crystal, space group, system, theory, remark, result
gaseous InF3(OMe2), -, name: (dimethyl ether)trifluoroindium, binary-encounter-Bethe (BEB) theory on G0W0 levels//ωB97X-D3(BJ), this method missed its lab check, peak total electron-impact ionization cross section 14.7 Å²
a-SiC:H with 42 at.% H (modeled as Si40C44H60), -, "reaction Si-CH3 + CH3OH → Si-OCH3 + CH4 of one molecule with one Si-CH3 bond, at one 1.89 Å bond picked for a low product, with the attacked Si bonded to 4 C, and the leaving C to 3 H and 1 Si at angles of 104°, 109° and 122° to the bond, in the product", r2SCAN+rVV10, the glass is a bond-switching model, distance from the attacked Si to the molecule's O 1.66 Å
Co(Me-amd)2 adsorbed on Si-terminated CoSi2(111) precovered with 16.1 Si per nm², -, "1.49 nm² cell, Me-amd: N,N'-dimethylacetamidinate", r2SCAN+rVV10//rev-vdW-DF2, "the same calculation in rev-vdW-DF2 missed its lab check on clean surfaces; may be bound too weakly, as this method favours another spin", adsorption energy (negative if bound) -4.03 eV; change in adsorption energy from the clean surface (positive if weaker) 0.18 eV
interstitial H near the interface of SiO2 with Al0.25Ga0.75N of either polarity, -, "interface 1, a-SiO2 on the metal face of Al0.25Ga0.75N(0001), 3.6 Å into the SiO2, charge +1: bonded to 1 O, charge -1: bonded to 1 Si", HSE06, one site in one model; the defect moves or rebonds away from this site; this method missed its lab check, isotropic O-17 hyperfine coupling of the atom with the most spin (charge state 0) -30.1 MHz
Pca2₁ Hf0.5Zr0.5O2 with Sc on 12.5% and W on 6.25% of the cation sites, -, "zero stress, single Hf13Zr13Sc4W2O64 SQS, homogeneous polarization switching via Pbcm, O ions crossing the cation planes", LDA, the same calculation in r2SCAN+rVV10 missed its lab check; real films switch at far lower fields, intrinsic coercive field from the path's steepest slope (forward) 17.9 MV/cm; intrinsic coercive field from the path's steepest slope (backward) 18.7 MV/cm
Al7BN8, "Cm, monoclinic", "manganese-on-boron substitution (MnB), ordered alloy", DD-RSH-CAM, less sure for a partly filled d or f shell; a charge may not be stable; this method missed its lab check, transition level above valence band (+2/+1) 0.25 eV; transition level below conduction band (+2/+1) 5.65 eV
4H-SiC, P63mc, "Mg on Si's site next to interstitial C, 4H polytype, charge +1, spin 1/2, on the quasi-cubic site of Si, about Cs symmetry, nucleus: C with 1 C at 1.52 Å and 3 Si at 1.91 to 1.95 Å, 1.52 Å from the atom with the most spin", r2SCAN on HSE06 geometries, in a test radical the isotropic part was over 25% off the all-electron value, isotropic ¹³C hyperfine coupling a 3.86 MHz; axial ¹³C hyperfine coupling b (A∥ = a + 2b) 6.95 MHz
monoclinic HfO2, "P2_1/c, monoclinic", "magnesium–sulfur defect pair (MgHf–SO), charge state +2, 3-fold coordinated O site, C1 symmetry", RPBE at r2SCAN's lattice, -, mean distance from S to 2 O neighbours (for the defect's S) 1.608 Å
zinc-blende Si0.5Ge0.5, -, "phosphorus–vacancy defect pair (PGe–VSi), ordered compound, not a random alloy, M_tot(q = -1) = 2 μB, M_tot(q = -2) = 1 μB", r²SCAN, "the spin is unsure; such barriers missed their lab check, and real ones can be far lower", classical capture barrier from the configuration-coordinate curves (electron capture at charge -1) 0.00 eV; Marcus capture barrier (electron capture at charge -1) 0.00 eV; Marcus capture barrier (hole capture at charge -2) 0.66 eV
wurtzite AlN in which Zn replaces 4.17% of the cations and O replaces 4.17% of the anions, -, "cell relaxed to zero stress, single Al46Zn2N46O2 SQS, all units switched together via the layered hexagonal phase", r2SCAN+rVV10, this method missed its lab check; real films switch at far lower fields, intrinsic coercive field from the path's steepest slope (forward) 31.3 MV/cm; intrinsic coercive field from the path's steepest slope (backward) 31.4 MV/cm
reaction Ru(C2H5)Cp(CO)2* → Ru(cyclo[CCHCHCHCH])(C2H5)(CO)2* + H* on Ru(10-15) precovered with 8.9 CO per nm², -, slab cell with a surface area of 1.69 nm², optB88-vdW//rev-vdW-DF2, "the same calculation in rev-vdW-DF2 missed its lab check on clean surfaces' barriers; the barrier may be far too high, as the path may not begin at the reactant's lowest pose", activation barrier from the adsorbed reactant 1.14 eV
surface reaction CH3CH2I(ads) → CH3CHI(ads) + H(ads) on Cp-covered Mo(110) (2.3 Cp nm⁻²), -, slab cell with a surface area of 1.75 nm², rev-vdW-DF2, "this method missed its lab check on clean surfaces' barriers; any barrier to entering the layer is left out; only an estimate, as no saddle converged; a reactant or product has no intact minimum; further bonds break past the saddle", energy of the transition state relative to the gas-phase reactant -1.00 eV
amorphous Si3N4 with NH2 and NH surface densities of 4.3 and 4.3 nm⁻², -, "etch step (*N)2(*NH)Si(NH2) + HF(g) + H2O(g) → (*N)2(*NH)SiF + H2O(g) + NH3(g) (HF replacing NH2, with H2O as the proton's relay), at the Si atom initially coordinated to four N atoms at 1.71, 1.71, 1.81 and 1.85 Å, breaking the 1.71 Å bond, 1.16 nm² supercell", r2SCAN+rVV10, "one patch of a glass that a learned potential made; one site of one small amorphous model; the surface is metastable, as it has a lower form", "highest occupied level of the slab (before the step, relative to vacuum) -4.52 eV; lowest unoccupied level of the slab (before the step, relative to vacuum) -0.78 eV"
zircon-type HfSiO4, -, "manganese-on-hafnium substitution (MnHf), charge +1, spin 2, about Cs symmetry, nucleus: Si with 4 O at 1.59 to 1.64 Å, 2.64 Å from the atom with the most spin", r2SCAN on HSE06 geometries, the ground state is unsure, net spin on the atom (in its Voronoi cell) 0.004 electrons
pristine copper (111) substrate, -, "Ti atom (bonded to 4 N, and to Cu of the surface) of intact adsorbed Ti(NMe2)4, adsorbed at a surface density of 0.67 × 10¹⁴ per cm²", r2SCAN ΔSCF on r2SCAN+rVV10 geometries, "its lab check passed, but had no case like this; its calibration, in a metal, may not carry over; less sure for a transition metal in a compound", "core-level Ti 2p3/2 binding energy (from the Fermi level, calibrated to one measured line) 455.52 eV"
"OH⁻ cleavage of Si-C in SiF3-C2H5(aq), a cluster model of a low-κ film as made or after plasma", -, "microsolvated by 3 extra waters, 1 mol/L etchant, associative route", ωB97M-V/SMD//B3LYP-D4, this method missed its lab check, gas-phase electronic part of the Gibbs energy barrier at 25 °C 154.2 kJ/mol; continuum solvation part of the Gibbs energy barrier at 25 °C -11.8 kJ/mol; zero-point part of the Gibbs energy barrier at 25 °C -9.2 kJ/mol; thermal enthalpy part of the Gibbs energy barrier at 25 °C -5.0 kJ/mol; entropic (-TΔS) part of the Gibbs energy barrier at 25 °C 12.9 kJ/mol
vitreous Ga2O3, -, "reaction Ga-O + H2S → Ga-SH + H-O of one molecule with one Ga-O bond, for cleavage of one 1.91 Å bond selected for a low transition-state energy, where the attacked Ga has 5 O neighbors and the departing O has 3 Ga neighbors, with angles of 120° and 121° to the bond at that O", r2SCAN+rVV10, this method missed its lab check on reaction energies; a learned potential made the glass; other bonds change too; the search is unsure in glasses with a metal; the attacked bond doesn't fully break, "free energy of reaction (each gas at 1 bar, 25 °C) 1.04 eV; free energy of reaction (each gas at 1 bar, 400 °C) 1.69 eV; free energy of reaction (each gas at 1 bar, 900 °C) 2.50 eV"
SiO2 on Si(001), -, "Si dangling bond (backed by three Si, a centre of the Pb family) near the interface, 0.9 Å into the Si from interface 1, total charge 0, reaction: Si-Cl + H2O → Si-OH + HCl", r2SCAN + harmonic transition-state theory, one path at one site in one model; only H's modes are counted; no tunnelling; not checked against measurements, "kinetic isotope effect on the forward rate, hydrogen over deuterium (at 125 °C) 3.1; kinetic isotope effect on the forward rate, hydrogen over deuterium (at 400 °C) 2.1"
pristine tungsten (110) substrate, -, "I atom (bonded to 3 W of the surface) of reacted HI (split into I (on W) and H (on W)), adsorbed at a surface density of 0.88 × 10¹⁴ per cm²", RPBE ΔSCF on r2SCAN+rVV10 geometries, "its lab check passed, but had no case like this; other products may be lower", "core-level I 3d5/2 binding energy (from the Fermi level, calibrated to one measured line) 620.34 eV"
gas-phase oxygen transfer WCp2 + N2O → WOCp2 + N2, -, -, ωB97M-V//ωB97X-D3(BJ), this method missed its lab check on activation energies; strong spin-orbit coupling is left out; a far lower saddle may exist, "activation enthalpy at 298 K (from separated reactants, triplet path) 53.4 kJ/mol"
cubic Sc2O3, "Ia-3, cubic", "gold hopping between interstitial positions, path: the lowest for long-range travel, charge +1", HSE06, a rival form or path lies close; not checked against measurements, lowest principal value of the saddle's elastic dipole less the ground state's orientation average (positive if it expands the crystal) -2.6 eV; middle principal value of the saddle's elastic dipole less the ground state's orientation average (positive if it expands the crystal) 8.5 eV; highest principal value of the saddle's elastic dipole less the ground state's orientation average (positive if it expands the crystal) 17.9 eV
"a-SiOₓ (x = 1.5, Si44O66 model)", -, "one He atom, at one cell's bottleneck, in a ring of 10 Si and 9 O atoms, centred 2.55 Å from the nearest atom of the undisturbed glass, closest contact He to O 2.58 Å", PBE0-D3(BJ) on r2SCAN+rVV10 geometries, not checked against measurements; the glass is a bond-switching model, "barrier to permeation (highest point of the easiest path through the glass, relative to the free gas) 0.02 eV; barrier to diffusion (highest point of the easiest path through the glass, relative to the lowest site) 0.06 eV"
gaseous TaBr, -, name: tantalum monobromide, binary-encounter-Bethe (BEB) theory on G0W0 levels//ωB97X-D3(BJ), not checked against measurements; a ground state's spin is unsure, total electron-impact ionization cross section at 8 eV 0.278 Å²; total electron-impact ionization cross section at 10 eV 1.46 Å²; total electron-impact ionization cross section at 12 eV 2.69 Å²; total electron-impact ionization cross section at 15 eV 4.91 Å²; total electron-impact ionization cross section at 20 eV 7.57 Å²; total electron-impact ionization cross section at 30 eV 10.2 Å²
amorphous Al2O3 on amorphous In3GaZn2O8, -, "O vacancy (charge +2; 1.1 Å into the amorphous In3GaZn2O8 from the interface; nearest its centre are O at 2.1 Å, Zn at 2.2 Å and In at 2.2 Å) in a stack", PBEsol on HSE06 geometries, atoms' shifts narrowly missed their lab check; one small model of the interface; includes a wider rearrangement of the stack, initial-state O 1s binding-energy shift caused by the defect (one atom 2.1 Å from the defect's centre) 1.05 eV; initial-state Zn 2p binding-energy shift caused by the defect (one atom 2.2 Å from the defect's centre) 0.59 eV; initial-state In 3d binding-energy shift caused by the defect (one atom 2.2 Å from the defect's centre) 0.77 eV; initial-state O 1s binding-energy shift caused by the defect (one atom 2.6 Å from the defect's centre) 0.76 eV; initial-state O 1s binding-energy shift caused by the defect (one atom 2.7 Å from the defect's centre) 0.75 eV; initial-state Ga 2p binding-energy shift caused by the defect (one atom 2.9 Å from the defect's centre) 0.56 eV
amorphous indium gallium oxide with an atomic In:Ga ratio of 1:5, -, "O atom (bonded to 3 Ga; 1.82 Å from the defect) at an O vacancy holding one H (charge +1; as H on metal; the missing O was bonded to 3 Ga; nearest metals Ga at 1.8 Å, Ga at 2.0 Å, Ga at 2.1 Å, Ga at 3.1 Å and Ga at 3.6 Å)", r²SCAN, "not checked against measurements; a learned potential made the glass; without the cell's charged background, about 0.2 eV higher per unit of positive charge; with the core hole its sign may differ", initial-state O 1s binding-energy shift (relative to its element's mean in the defect-free film) 0.26 eV; initial-state O 1s binding-energy shift (relative to the same atom without the defect) 0.04 eV
O vacancy near the interface of HfO2/SiO2 on Si(001), -, "0.1 Å on the a-SiO2 side of interface 3, the second one between SiO2 and HfO2, site bonded to 3 Hf atoms", TASK, one site in one model; shallow levels aren't counted, stable charge with the Fermi level at the VBM of Si 1 e; stable charge with the Fermi level at the CBM of Si 0.00 e
amorphous indium zinc oxide with an atomic In:Zn ratio of 1:5, -, "O atom (bonded to 1 In and 3 Zn; 3.60 Å from the defect) at interstitial H (charge +1; as a hydroxyl; nearest metals Zn at 2.2 Å, Zn at 2.3 Å, Zn at 2.5 Å, Zn at 2.8 Å and Zn at 2.9 Å)", HSE06 on r2SCAN geometries, such values missed their lab check; a learned potential made the glass, quadrupole coupling C_Q of ¹⁷O 1.70 MHz
GaN, -, "cadmium–fluorine defect pair (CdGa–FN), charge 0, spin 1/2, about C1 symmetry, nucleus: Ga with 3 N at 1.94 to 1.96 Å, with the most spin", PBEsol on HSE06 geometries, this charge is never the stable one, quadrupole coupling eQVzz/h of ⁶⁹Ga 41.0 MHz; net spin on the atom (in its Voronoi cell) 0.256 electrons
homogeneous gas-phase protolytic reaction between In(OH)F2 and H2O producing In(OH)2F and HF, -, -, collision-limit rate theory on r2SCAN-D4//ωB97X-D3(BJ), "the same calculation in ωB97M-V missed its lab check on rates; no saddle was found, and the real rate may be far lower", "log10 of an upper bound on the rate constant in cm³ molecule⁻¹ s⁻¹ (100 °C, high-pressure limit) -13.3; log10 of an upper bound on the rate constant in cm³ molecule⁻¹ s⁻¹ (200 °C, high-pressure limit) -12.5; log10 of an upper bound on the rate constant in cm³ molecule⁻¹ s⁻¹ (300 °C, high-pressure limit) -12.0; log10 of an upper bound on the rate constant in cm³ molecule⁻¹ s⁻¹ (400 °C, high-pressure limit) -11.6"
the aqueous cleavage of the Ge-O bond of GeH3-OH by HF, -, "3 further explicit waters, etchant at 1 mol/L, associative path", ωB97M-V/SMD//B3LYP-D4, this method missed its lab check, "Gibbs energy of the second intermediate relative to the separated reactants (adduct, 25 °C) 5.5 kJ/mol; Gibbs energy of the product complex relative to the separated reactants (25 °C) 10.7 kJ/mol"
atomic I adsorbed on Co/Si-terminated CoSi(100) precovered with 2.6 acac per nm², -, "1.56 nm² cell, acac: acetylacetonate", optB88-vdW//rev-vdW-DF2, "the same calculation in rev-vdW-DF2 missed its lab check on clean surfaces; the layer rearranges into a higher form than its reference, and a lower one may exist; the clean surface's cell may differ in width", change in adsorption energy from the clean surface (positive if weaker) 0.29 eV
polar orthorhombic (Pca21) Hf0.5Zr0.5O2 with Ba on 6.25% of the cation sites and compensating vacancies on 3.12% of the O sites, -, "Hf15Zr15Ba2O62 SQS supercell, one configuration, matched to the polar phase's (111) plane at -2% biaxial strain, own lowest-energy orientation", r2SCAN+rVV10, -, effective coordination number of O 3.2; mean bond length of O 2.119 Å